Compound	Space group	Functional	Result
ordered Hf$_{0.5}$Zr$_{2.5}$C$_{2}$	C2/m, #12	DFT (r2SCAN)	states at the Fermi level 0.41 per eV per atom
SrMgPt	P-62m, #189	DFT (r2SCAN)	energy of formation -0.8 eV/atom
ScRuIn$_{3}$	Pm-3m, #221	DFT (r2SCAN)	absorption of a small sphere in water (400 to 700 nm) 13 μm²/μm³; absorption of a small sphere in water (700 to 1350 nm) 4.7 μm²/μm³
Ni$_{2}$RhPt$_{3}$	Cmmm, #65	DFT (r2SCAN)	volume 14 Å³/atom